DFT results

When an O atom (bonded to 2 In, 1 Ga and 1 Zn; 3.01 Å from the defect) at interstitial H (charge -1; as H on metal; nearest metals In at 1.7 Å, Ga at 2.4 Å, In at 2.6 Å, In at 3.1 Å and In at 3.2 Å) in amorphous form of InGaZnO4 is calculated with LAK on r²SCAN geometries (remark: such values missed their lab check; a learned potential made the glass; usually not the lowest form at this charge), the oxygen-17 quadrupolar coupling C_Q is 2.24 MHz.